Simulation summary

crystal	system	method	remark	d_TS(Ru-O), breaking bond [Å]	carbon-oxygen distance in the activated complex (bond being formed) [Å]	imaginary frequency of the transition state (magnitude, rigid slab) [1/cm]	Q_ads^TS (Bader, net) [e]	ΔZPE‡ (forward) [eV]
reaction Ru(cod)(CO)3* + O* → Ru(cod)(CO)2* + CO2* on Ru(0001) precovered with 7.5 O per nm²	1.59 nm² cell, cod: 1,5-cyclooctadiene	rev-vdW-DF2	the barrier may be too low, as DFT didn't follow the whole path; DFT didn't follow the whole path	2.37	1.81	472	-1.04	-0.02